DFT results

crystal	space group	case	functional	remark	result
ordered AlP₀.₅Sb₀.₅	P3m1	-3% uniaxial strain parallel to [112̄0]	PET-OMat-S (machine-learned potential)	-	E_strained − E_unstrained 6.618 meV/atom; uniaxial tensile stress (negative in compression) -2.795 GPa
rock-salt AlN	-	(001) plane strained biaxially by +2.4%, remaining dimensions unchanged	WC	-	E_strained − E_unstrained 16.55 meV/atom; mean in-plane normal stress in the tension-positive convention 12.80 GPa
Au₃Ag₂	C2/m	-2.4% biaxial strain parallel to (001)	r2SCAN	doubtful	E_strained − E_unstrained 6.705 meV/atom
rutile TiO2	P42/mnm	+3.6% shear strain between [110] and [001]	PBEsol	-	E_strained − E_unstrained 5.021 meV/atom; σ_shear 4.321 GPa
TiPd₂	I4/mmm	+1% uniaxial strain parallel to [100]	HSE06	doubtful	E_strained − E_unstrained -1.588 meV/atom
LiIBr₂	P6₃/mmc	-2% uniaxial strain parallel to [11̄00]	r2SCAN	-	E_strained − E_unstrained 0.770 meV/atom; uniaxial tensile stress (negative in compression) -0.397 GPa
Si	C2/m	(001) plane strained biaxially by +4.5%, remaining dimensions unchanged	r2SCAN	-	E_strained − E_unstrained 49.38 meV/atom; mean in-plane normal stress in the tension-positive convention 7.679 GPa
Al₃As₂Sb	I4̄m2	-3% biaxial strain parallel to (001)	PET-OMat-S (machine-learned potential)	-	E_strained − E_unstrained 14.45 meV/atom; mean in-plane normal stress in the tension-positive convention -3.114 GPa